DFT results

As2 Se1 Ti3 in P6$_{3}$/mmc; r2SCAN; E$_{f}$: -1.10 eV atom⁻¹
Cd1 F6 Hg1 Sr1 in P$\bar{6}$2c; r²SCAN+rVV10; net spin moment: 0.00 Bohr magnetons per atom
Al1 B2 Co1 O6 in R$\bar{3}$; r²SCAN+U; E$_{f}$: -2.46 eV atom⁻¹
C1 Lu2 Te1 in R$\bar{3}$m; r2SCAN; net spin moment: 0.00 Bohr magnetons per atom